First-principles data

* a-InGaZnO4 (low density, 5.53 g/cc), O atom (bonded to 1 Ga and 3 Zn; 2.75 Å from the defect) at an O vacancy holding one H (charge +1; as H on metal; the missing O was bonded to 1 In, 1 Ga and 1 Zn; nearest metals Ga at 1.7 Å, Zn at 2.0 Å, In at 2.3 Å, Ga at 2.8 Å and Ga at 3.3 Å): LAK on r²SCAN geometries (remark: such values missed their lab check; a learned potential made the glass; includes a lasting rearrangement of the glass) quadrupole coupling C_Q of ¹⁷O -2.34 MHz